DFT results

Crystal, Symmetry, Method, C44 [GPa], Isotropic Poisson ratio (VRH), Aggregate compressional wave velocity V_P [km s⁻¹], Transverse elastic wave velocity in the polycrystal [km s⁻¹], Debye characteristic temperature from elastic data [K]
ordered Hg0.4Zn0.6S, R3m, Stillinger-Weber (force field), 22.36, 0.356, 4.638, 2.195, 263.2